Calculations on GdV(PO4)2 [C2, monoclinic] with DFT-HSE06 yield a theoretical E_g (direct) of 3.50 eV.
Calculations on Ni3Zn2Al8 [Cmmm] with DFT-r2SCAN yield an average imaginary part of the interband relative permittivity (800–2500 nm) of 34.
With r2SCAN+rVV10 shifted to the HSE06 gap, we obtain for Cs6Cl5F [C2/m] a long-wavelength limit of the optical refractive index n_∞ of 1.58, an electronic dielectric constant of 2.50, a refractive index at 589 nm of 1.60, a zero-frequency electronic birefringence Δn(0) of 0.001, a birefringence at 589 nm of 0.001 and a V_d of 50.
With DFT-r2SCAN, we obtain for LaNiIrGe2 [I-4m2, tetragonal] a Ni-site μ_spin magnitude (incl. SOC) of 0.51 Bohr magnetons, an Ir-site μ_spin magnitude (incl. SOC) of 0.19 Bohr magnetons and a net spin magnetic moment including spin–orbit interaction of 0.77 μB per formula unit.
With DFT-r2SCAN, we obtain for LaMgPt2Al [I-4m2, tetragonal] an orbital-resolved DOS at E_F for La 5d (eV⁻¹ per La atom) of 0.77, an orbital-resolved DOS at E_F for La 4f (eV⁻¹ per La atom) of 0.11, an orbital-resolved DOS at E_F for Pt 5d (eV⁻¹ per Pt atom) of 0.20 and an orbital-resolved DOS at E_F for Al 3p (eV⁻¹ per Al atom) of 0.58.
With DFT-r2SCAN, we obtain for In3CrS6 [R3, rhombohedral] a n(In 5s) per atom summed over filled states of 0.9, an occupied In 5s band centre relative to the VBM of -5.84 eV, a n(In 5p) per atom summed over filled states of 1.5, a n(Cr 3d) per atom summed over filled states of 4.6, an occupied Cr 3d band centre relative to the VBM of -1.83 eV and a n(S 3p) per atom summed over filled states of 4.7.
Calculations on LiPtInO4 [Imma] with DFT-r2SCAN yield a valence-band separation E_v1 − E_v2 of 0.09 eV.
Calculations on Sr5CaSb4 [C2/m, monoclinic] with r2SCAN+rVV10 yield a formation enthalpy of -1.16 eV atom⁻¹.
With DFT-r2SCAN, we obtain for RhPtGe2 [Pmn2_1, orthorhombic] a formation enthalpy of -0.57 eV atom⁻¹.
Calculations on Na3(CO3)Cl [R-3c, rhombohedral] with DFT-r2SCAN yield an electron band mass of 0.54 m_e.
Calculations on Mg2ZnSn2 [Ibam, orthorhombic] with DFT-r2SCAN yield an average QTAIM charge of Mg of 1.48 e, an average QTAIM charge of Zn of -0.51 e and an average QTAIM charge of Sn of -1.23 e.
Calculations on BaSrNi4Ge2 [P-6m2, hexagonal] with DFT-r2SCAN yield a principal component of the electric field gradient at the barium site of -22.3 ×10²¹ V/m², a barium electric field gradient (EFG) asymmetry parameter of 0.00, a magnitude of the Ba quadrupole coupling constant of 127 MHz, a highest ν_NQR(Ba) of 63.6 MHz, a principal component of the electric field gradient at the strontium site of -9.00 ×10²¹ V/m² and a strontium electric field gradient (EFG) asymmetry parameter of 0.00.
Calculations on Ti2WFe5B2 [P4/mbm] with DFT-r2SCAN yield a n(B 2p) per atom summed over filled states of 2.7 and a normalized first moment of the occupied B 2p projected density of states about E_F of -4.44 eV.
With r2SCAN with spin–orbit coupling, we obtain for Rb2Zn3SiP4 [C222, orthorhombic] an energy separation of the spin-split valence bands of 0.00 meV and a spin-splitting energy ΔE (CB) of 0.00 meV.
With DFT-r2SCAN, we obtain for Ni5Al6 [Immm, orthorhombic] (remark: metallic, and in good metals electrons carry most of the heat) a B/G ratio of 1.90, a longitudinal elastic wave velocity (v_l) of 7.00 km/s, a transverse sound velocity of 3.89 km/s, an average sound velocity of 4.34 km/s, a T_Debye of 556 K and a minimum lattice thermal conductivity κ_min of 1.5 W m⁻¹ K⁻¹.
Calculations on LaAgSnTe3 [P2_1/m, monoclinic] with r2SCAN+rVV10 shifted to the HSE06 gap yield a RI at 589 nm (vibration direction 44° from a) of 4.32, a n_b(589 nm) of 4.63 and a n (λ = 589 nm, E at 32° to c) of 5.01.